Simulation summary

[DFT-r2SCAN] Cl5Na2OW (I4mm): formation enthalpy = -1.58 eV per atom
[DFT-PBEsol] AsBeK2PRb2 (R3m), -3% uniaxial strain along [11-20], other dimensions held (remark: without LO-TO splitting): top zone-centre optical mode = 830 cm^-1
[DFT-r2SCAN] strontium titanium tin oxide (Sr2TiSnO6) (C2/m) (remark: without LO-TO splitting): top zone-centre optical mode = 804 cm^-1
[DFT-HSE06] Cd2Hg4STe5 (P3m1): theoretical bandgap energy = 0.00 eV
[SevenNet-l3i5 (machine-learned potential)] cobalt rhodium silicide (Co3RhSi8) (P422): volume per atom = 12.6 A^3/atom
[DFT-PBEsol] Ti-Cu-Zn compound Ti4CuZn (P4/mmm): single-crystal elastic constant C33 = 147.1 GPa, single-crystal elastic constant C44 = 99.07 GPa, isotropic Poisson ratio (VRH) = 0.342, longitudinal wave speed cL in a polycrystal = 5.705 km/s, aggregate shear-wave velocity VS = 2.799 km/s, elastic Debye temperature θD = 377.3 K
[HSE03] GePb5Sn2 (Pm), +1.5% biaxial strain in the (001) plane: theoretical bandgap energy = 0.00 eV
[DFT-r2SCAN] Mg-Pd-Pt compound MgPd3Pt2 (P-3m1): density = 13.29 g/cm³, ⟨dNN⟩ = 2.672 Å, unit-cell parameter a = 4.429 Å, c-axis lattice parameter = 5.395 Å, mean distance d_avg of the 14 nearest atoms from the Pt site = 2.884 Å
[GW (G0W0 from LDA)] rock-salt OSr, at 8 GPa: theoretical smallest valence-to-conduction band gap at the same k-point = 5.377 eV [expt.: OSr (NaCl type, Fm-3m) at ambient pressure: smallest direct gap = 5.79 eV (single crystal, 2 K, direct gap at X point)]
[DFT-PBEsol] zirconium indium arsenide (Zr2InAs) (Cm): electronic DOS in a window of about ±0.4 eV centered on the Fermi energy = 0.524 states/eV per atom
[rVV10] Sb2Se2Te (R3m), -1% uniaxial strain along [0001]: lowest ω_opt(Γ) (< 0 if imaginary) = 44.84 cm^-1
[AM05] CdMg4S2Se3 (Imm2): harmonic average of the effective mass of holes over crystal directions = 0.634 m_0
[DFT-PBEsol] CsRbH2Se2 (Pm): formation enthalpy = -0.70 eV per atom
[DFT-HSE06] iridium gallium germanide (IrGaGe) (F-43m): lowest ω_opt(Γ) (< 0 if imaginary) = 165.0 cm^-1
[PET-OMat-S (machine-learned potential)] ordered GaP0.4As0.6 (I-4m2), on the lattice of In5P2As3 (remark: without LO-TO splitting): top zone-centre optical mode = 268 cm^-1
[DFT-PBEsol] titanium tungsten carbide (Ti4WC4) (I4/m): K0 = 242 GPa
[DFT-HSE06] cobalt iridium germanide (CoIrGe2) (Pmn2_1), -1% uniaxial strain along [010] (remark: doubtful: it relaxed to a cell whose proportions differ from the given one's by over 8%): volume per atom = 13.9 A^3/atom
[SevenNet-0 (machine-learned potential)] Zr2CrMnFe2 (C2/m): aggregate shear-wave velocity VS = 2.062 km/s, elastic Debye temperature θD = 283.8 K
[DFT-r2SCAN] barium palladium germanide (BaPdGe3) (I4mm), at 1 GPa: lowest ω_opt(Γ) (< 0 if imaginary) = 100.6 cm^-1
[DFT-PBEsol] NaMgTlF4 (I4mm): electron effective mass = 0.55 m_0
[DFT-r2SCAN] Rh8PdPt (P4/m): lowest ω_opt(Γ) (< 0 if imaginary) = 127.4 cm^-1
[DFT-HSE06] Ba2SrNSb (P4/mmm), on the lattice of Ba2SrNBi: theoretical bandgap energy = 0.36 eV
[DFT-PBEsol] ordered Mg0.75Zn0.25O (Pmmm), at 12 GPa: volume per atom = 8.9 A^3/atom
[HISS] PtIr (Pmmn): theoretical bandgap energy = 0.00 eV
[WC] rubidium lithium zinc fluoride (RbLiZnF6) (P312), on the lattice of RbLiHgF6 (remark: doubtful: a missing or small moment may come from starting with too little spin, or none): electronic DOS in a window of about ±0.2 eV centered on the Fermi energy = 2.109 states/eV per atom
[DFT-PBEsol] ordered W0.5Mo0.5Si (P2_1/m): lowest ω_opt(Γ) (< 0 if imaginary) = 129.1 cm^-1
[TPSS] Sc-Zn compound ScZn3 (P6_3/mmc): volume per atom = 15.8 A^3/atom
[BEEF-vdW] AsO5V (P4/nmm), on the lattice of VPO5: theoretical smallest valence-to-conduction band gap at the same k-point = 2.134 eV
[PBEsol+SOC] potassium copper iridium hydride (K2CuIrH6) (P-3m1), +0.5% biaxial strain in the (0001) plane (remark: without LO-TO splitting): top zone-centre optical mode = 1941 cm^-1
[DFT-PBEsol] HgIO6Y (P312): elastic Debye temperature θD = 355.2 K
[MACE-MPA-0 (machine-learned potential)] Nb-Pd compound Nb2Pd3 (Immm), +3% uniaxial strain along [010]: lowest ω_opt(Γ) (< 0 if imaginary) = 56.32 cm^-1
[DFT-PBEsol] KHf2N3 (P-3m1) (remark: without LO-TO splitting): top zone-centre optical mode = 634 cm^-1